Computed values

tetragonal CdMgTe4Zn2 (I-4) by r2SCAN+rVV10 -> density 5.22 g/cm³, energy above competing phases 10 meV/atom, cohesive energy 2.71 eV/atom
cubic Bi8Ni8Pr7Ti (F-43m) by r²SCAN -> density 9.24 g/cm³, energy above competing phases 138 meV/atom, states at Fermi level 0.24 per eV per atom
triclinic CoFeS8Ti4 (P-1) by r²SCAN -> density 4.01 g/cm³, energy above competing phases 11 meV/atom, cohesive energy 5.03 eV/atom, states at Fermi level 0.40 per eV per atom
wollastonite-type CaGeO3 by r²SCAN -> density 3.67 g/cm³, energy above competing phases 16 meV/atom, cohesive energy 5.39 eV/atom [experimental value: density = 3.75 g/cm³ (wollastonite type)]
RuSi8As8S7 (P1) by r2SCAN+rVV10 -> density 3.67 g/cm³, energy above competing phases 191 meV/atom, cohesive energy 4.04 eV/atom
anti-Th3P4-type Sb3Y4, NSP calculation by r²SCAN -> density 6.15 g/cm³, cohesive energy 4.62 eV/atom, states at Fermi level 1.022 per eV per atom
HfS2 (P-3m1) by r²SCAN -> density 5.70 g/cm³, energy above competing phases -96 meV/atom, cohesive energy 5.89 eV/atom [experimental value: density = 6.03 g/cm³ (hexagonal, theoretical density)]
orthorhombic Cu2KSe4V (Ama2) by r2SCAN+rVV10 -> density 4.62 g/cm³, energy above competing phases -3 meV/atom, cohesive energy 3.91 eV/atom
trigonal In6PdSr2 (P-3m1) by r²SCAN -> density 6.80 g/cm³, energy above competing phases 76 meV/atom, cohesive energy 2.95 eV/atom, states at Fermi level 0.50 per eV per atom
Cs3BAs2 (C2/c) by r²SCAN -> density 3.90 g/cm³, energy above competing phases -74 meV/atom, cohesive energy 2.87 eV/atom [experimental value: Cs3BAs2 (phase not stated): density = 3.929 g/cm³ (monoclinic, calculated from X-ray cell)]
Hf4CuSi4 (C2/m) by r²SCAN -> density 10.07 g/cm³, energy above competing phases -9 meV/atom, cohesive energy 6.13 eV/atom, states at Fermi level 0.32 per eV per atom
tetragonal Mn4Ni15Zr (P4/mmm) by r²SCAN -> density 8.58 g/cm³, energy above competing phases 22 meV/atom, cohesive energy 4.65 eV/atom, states at Fermi level 0.40 per eV per atom
Hf2MnSi2 (P4/mbm) by r²SCAN -> density 9.51 g/cm³, energy above competing phases 53 meV/atom, cohesive energy 5.78 eV/atom, states at Fermi level 0.42 per eV per atom
monoclinic La4O9Sr3 (Cc) by r²SCAN -> density 6.13 g/cm³, energy above competing phases 38 meV/atom, cohesive energy 6.30 eV/atom
trigonal GaGeSb (P-3m1) by r2SCAN+rVV10 -> density 5.49 g/cm³, energy above competing phases 83 meV/atom, cohesive energy 3.35 eV/atom, states at Fermi level 0.05 per eV per atom
α-O2Te by r²SCAN -> density 5.87 g/cm³, energy above competing phases -61 meV/atom, cohesive energy 3.71 eV/atom [experimental value: density = 6.018 g/cm³ (tetragonal, 298 K, X-ray density), cohesive energy = 3.57 eV per atom (heats of formation)]